Computed values

At the BEEF-vdW level, HfZr3TiN5 (I4mm) shows an electronic density of states near the Fermi level (within about 0.4 eV) of 0.385 states/eV per atom.

According to HSE06 hybrid DFT, a (110) film of WRh8 (about 11 Å thick ({100} on the underlying cubic axes), with Pt for the outermost Rh) has an electronic density of states near the Fermi level (within about 0.2 eV) of 0.540 states/eV per atom.

According to HSE06 hybrid DFT, As substituting for Ge in BaAu3Ge (C2/m) (1 in 6) has an electronic density of states near the Fermi level (within about 0.4 eV) of 0.348 states/eV per atom.

According to DFT (PBEsol), NbMn4P2 (P42/mnm) has an electronic density of states near the Fermi level (within about 0.4 eV) of 0.956 states/eV per atom.

According to rVV10, a freestanding sheet of SnTiNb2S8 (No. 5) (1 layer thick) has a work function φ of 5.64 eV.

At the r2SCAN meta-GGA level, Cl substituting for O (next to 2 Ru) in layered perovskite Sr2RuO4 (I4/mmm) (25% Cl) (remark: doubtful) shows an average distance from the dopant site to its 2 nearest neighbors of 2.703 Å.

According to r²SCAN+D3(BJ), Y6Si2CI6 (No. 12) has a V/N of 30.6 Å³/atom.

According to r2SCAN meta-GGA, a neutral vacancy on the aluminum sublattice (site 1 of 2) in AlB2N3 (No. 6) (48 atoms per supercell) has a maximum atom-resolved spin moment of 0.609 μB.

At the SCAN level, SrGeV2O8 (C2/m) (remark: doubtful: it includes the strain energy of another functional's geometry) shows a formation energy of -2.60 eV/atom.

According to HSE06 hybrid DFT, Mg3Lu2ScN3O3 (No. 12) has a D_calc of 6.732 g cm⁻³, a mean nearest-neighbour distance of 2.198 Å, a lattice parameter a of 9.940 Å, a lattice parameter b of 4.562 Å, a cell length c of 6.344 Å and a conventional unit cell angle β of 107.0 °.

According to DFT (PBEsol), CaYAgS3(100) surface (No. 11) (21.9 Å thick film) has an EA of 4.76 eV.

According to DFT-LDA, tetragonal YOCl(100) surface (9.7 Å thick film) has a calculated Eg (direct) of 4.494 eV.

According to BLYP, In substituting for Ta in Ba2LaTaO6 (C2/m) (1 in 4) has a total spin magnetic moment of the cell of 1.983 μB and a maximum atom-resolved spin moment of 0.204 μB.

At the HSE06 hybrid DFT level, Pt2Ni8Ga (No. 12) shows a calculated energy band gap of 0.00 eV.

According to DFT-LDA, zinc substituting for tin in MgCu4Sn (No. 216) (substitution level 1/4) (remark: doubtful: it includes the strain energy of another functional's geometry) has a substitution energy of 0.38 eV.

According to DFT (PBEsol), Ba2YO3F (No. 129) has a V/N of 18.2 Å³/atom.

At the r2SCAN meta-GGA level, a neutral hydrogen interstitial in YCoSb2 (No. 129) (32 atoms per supercell) shows an electronic density of states near the Fermi level (within about 0.4 eV) of 0.465 states/eV per atom, a DOS spin polarization near EF of -13.62 %, a total spin magnetic moment of the cell of 8.357 μB and a maximum atom-resolved spin moment of 1.194 μB.

According to AK13, Ru4SbAs3S4 (No. 1) has a calculated energy band gap of 1.02 eV.

According to rev-vdW-DF2, a sheet of Hf2ZrSe6 (C2/m) (1 layer) has an IP of 5.70 eV.

At the r2SCAN meta-GGA level, PbF3(001) surface (No. 225) (9.0 Å thick film) shows an IP of 8.60 eV.

According to DFT (PBEsol), Sc5Cu4Al (No. 123) has a lowest zone-center optical phonon frequency (negative if imaginary) of 68.03 cm^-1.

At the EAM (force field) level, the (110) surface of Pd5Ag (P4/mmm) (11.7 Å film) shows a γ_surf of 1.50 J m-2.

At the HSE06 hybrid DFT level, YTlGeBr6(11-20) surface (No. 149) (10.8 Å thick film) shows an IP of 7.01 eV.

According to HSE12s, AuCuSn2(11-20) surface (No. 148) (11.0 Å thick film) has a work function φ of 4.44 eV.